TS1 structure on the aqueous-phase pathway for In–N scission of In(OH)F(H₂O)-NHIn(OH)₂(H₂O) (a molecular model of InN) by the HF₂⁻ anion, 3 further explicit waters, etchant at 1 mol/L, a path on which the metal first binds the new group; at this point: In-F forms by B3LYP-D4/C-PCM => In-N distance (bond to the leaving group) 2.157 Å, magnitude of the imaginary frequency 92 cm-1, In-F distance (forming bond) 2.807 Å, angle between the forming bond and the bond to the leaving group 83 degrees
first intermediate species in the mechanism by which HF₂⁻ splits the In–N linkage of In(OH)₂(H₂O)–NHIn(OH)₂(H₂O) (a molecular cluster model of InN) in water, 3 further explicit waters, etchant at 1 mol/L, a path on which the metal first binds the new group; at this point: with the bond whole and a new group other than water on the metal by B3LYP-D4/C-PCM => In-N distance (bond to the leaving group) 2.224 Å, In-F distance (new bond) 2.115 Å, angle between the new bond and the bond to the leaving group 95 degrees
gaseous In(nacnac), nacnac: N,N'-dimethyl-2,4-pentanediiminato by PBE0-D3(BJ) => In-N distance (centre to ligand) 2.258 Å, intrinsic atomic orbital charge on the central In 0.31 e, Bader charge on the central In 0.62 e
first transition state in the aqueous cleavage of the In-N bond of In(OH)2(H2O)-NHIn(OH)2(H2O) (a cluster model of InN) by H2O2 (keeping its O-O bond), 3 further explicit waters, etchant at 1 mol/L, a path on which the metal first binds the new group; at this point: In-O forms and H transfer by B3LYP-D4/C-PCM => In-N distance (bond to the leaving group) 2.145 Å, magnitude of the imaginary frequency 80 cm-1, In-O distance (forming bond) 3.113 Å, angle between the forming bond and the bond to the leaving group 99 degrees